{"compound": "bare Cu(111)", "system": "reaction imidazole → C3H3N2* + H* (by C-H scission), 0.88 nm² cell", "method": "optB88-vdW//r²SCAN+rVV10", "remark": "r2SCAN+rVV10 missed its lab check on barriers", "activation barrier from the adsorbed state [eV]": 1.29, "apparent barrier (transition state vs. separated reactants) [eV]": 0.42}